Calculated properties

the reaction MoF5(g) + 5/3 (CH3)3CNH2(g) → Mo(s) + 5/3 CH3C(CH2)CH3(g) + 5/6 N2(g) + 5 HF(g) by ωB97M-V with measured sublimation enthalpies (remark: this method missed its lab check) -> reaction enthalpy at 298 K 1.41 eV